Calculated properties

Task: estimate the B2GP-PLYP-D3(BJ)//ωB97X-D3(BJ) result for gaseous YO(OH) (name: hydroxooxoyttrium) (remark: not checked against measurements).
Answer: ionisation energy (vertical) 8.80 eV, AIE 8.19 eV, VEA 0.94 eV, adiabatic electron affinity 1.04 eV and vertical detachment energy (VDE) of the anion 1.06 eV

Task: estimate the harmonic transition-state theory on RPBE//rev-vdW-DF2 result for SiH$_{3}$SiHSiH$_{3}$(ads) → SiH$_{3}$SiH(ads) + SiH$_{3}$(ads) on IrSi(011) with Si termination, axes b < a < c.
Answer: log10 of the site-normalized backward rate constant in s⁻¹ at unit coverages, 300 °C 0.8

Task: estimate the r²SCAN-D4//ωB97X-D3(BJ) result for the gas-phase dissociative ionization e⁻ + SnCl3(StBu) → SnCl2(StBu)⁺ + Cl + 2 e⁻ (remark: not checked against measurements).
Answer: thermochemical threshold at 0 K 11.13 eV

Q: What does rev-vdW-DF2//r²SCAN+rVV10 give for the reaction As (adatom) + Si (top layer) → As (top layer) + Si (adatom) (an adatom's exchange into the top layer) on Si$_{0.5}$Ge$_{0.5}$ (001) 2x1, clean, fully strained to Si, in-plane strain −2.0% (2.36 nm² cell) (remark: not checked against measurements; one random arrangement of the alloy)?
A: The E$_{a}$ is 0.84 eV and the reverse barrier height E$_{b}$,rev is 0.75 eV.

Q: What does CCSD(T)//ωB97X-D3(BJ) give for the dissociation of an isolated HNSi molecule into SiN and H⁻ upon capture of a free electron (parent molecule: iminosilylene) (remark: not checked against measurements)?
A: The thermochemical threshold at 0 K is 4.78 eV.

Q: What does B2GP-PLYP-D3(BJ)//ωB97X-D3(BJ) give for I⁺ fragment ion production via e⁻ + SiClBr$_{2}$I → SiClBr$_{2}$ + I⁺ + 2e⁻ in the gas phase (remark: not checked against measurements)?
A: The thermochemical threshold at 0 K is 13.26 eV.

Task: estimate the HSE06 on r²SCAN+rVV10 geometries result for B-doped rocksalt GaN with 2.08% of the cation sites substituted (stress-free, one quasi-random Ga47BN48 cell) (remark: not checked against measurements).
Answer: valence band edge relative to the wurtzite VBM, with levels aligned at the anions 0.16 eV and conduction band edge position relative to the wurtzite conduction band edge, aligned at the anions -1.10 eV

Task: estimate the r²SCAN+rVV10 result for isopropanol adsorbed on bare (110) face of molybdenum (1.12 nm² cell).
Answer: nearest-neighbour distance from the molecule's O to surface Mo 2.34 Å, adsorption-induced elongation of the molecule's longest-stretched C-O bond 4 % and Bader charge of the adsorbate -0.04 e